Simulation summary

Formula, Case, Method, Remark, Reaction energy for uptake of the ligand [eV]
bare α-Al2O3(0001), "reaction Al* + iPrOH(g) → Al(OiPr)* + H* (on O) at a top Al atom (originally bonded to 3 O), 1.37 nm² cell", rev-vdW-DF2//r²SCAN+rVV10, not checked against measurements, -1.73